Calculated properties

r2SCAN run on ScRh2Si (Cmcm, No. 63) (remark: metallic, and in good metals electrons carry most of the heat) finished: bulk over shear modulus = 2.32, longitudinal sound speed = 6.03 km/s, transverse sound speed = 3.15 km/s, mean sound speed = 3.53 km/s, Debye temperature = 427 K, minimum lattice thermal conductivity = 1.1 W/(m K)
r2SCAN run on PrMg12 (I4/mmm) (remark: metallic, and in good metals electrons carry most of the heat) finished: bulk over shear modulus = 1.29, longitudinal sound speed = 5.99 km/s, transverse sound speed = 3.70 km/s, mean sound speed = 4.08 km/s, Debye temperature = 421 K, minimum lattice thermal conductivity = 0.90 W/(m K)
r2SCAN run on HfPd9Ag2 (P4/mmm) (remark: metallic, and in good metals electrons carry most of the heat) finished: bulk over shear modulus = 3.12, longitudinal sound speed = 4.45 km/s, transverse sound speed = 2.11 km/s, mean sound speed = 2.37 km/s, Debye temperature = 283 K, minimum lattice thermal conductivity = 0.77 W/(m K)
r2SCAN run on BiScMoO6 (P-31c) finished: bulk over shear modulus = 2.14, longitudinal sound speed = 6.02 km/s, transverse sound speed = 3.23 km/s, mean sound speed = 3.61 km/s, Debye temperature = 455 K, minimum lattice thermal conductivity = 1.2 W/(m K)
r2SCAN run on MnPd3Al4 (P4/mmm, No. 123) (remark: metallic, and in good metals electrons carry most of the heat) finished: bulk over shear modulus = 2.39, longitudinal sound speed = 5.61 km/s, transverse sound speed = 2.91 km/s, mean sound speed = 3.25 km/s, Debye temperature = 400 K, minimum lattice thermal conductivity = 1.1 W/(m K)
r2SCAN run on Ni6SnGe (P4/mmm, No. 123) (remark: metallic, and in good metals electrons carry most of the heat) finished: bulk over shear modulus = 2.23, longitudinal sound speed = 5.76 km/s, transverse sound speed = 3.05 km/s, mean sound speed = 3.41 km/s, Debye temperature = 446 K, minimum lattice thermal conductivity = 1.3 W/(m K)
r2SCAN run on Sr2CaAu2 (P4/mbm, No. 127) (remark: metallic, and in good metals electrons carry most of the heat) finished: bulk over shear modulus = 2.42, longitudinal sound speed = 2.99 km/s, transverse sound speed = 1.54 km/s, mean sound speed = 1.73 km/s, Debye temperature = 164 K, minimum lattice thermal conductivity = 0.35 W/(m K)
r2SCAN run on SrRhH5 (Pbcm) finished: bulk over shear modulus = 1.75, longitudinal sound speed = 4.59 km/s, transverse sound speed = 2.62 km/s, mean sound speed = 2.91 km/s, Debye temperature = 401 K, minimum lattice thermal conductivity = 1.2 W/(m K)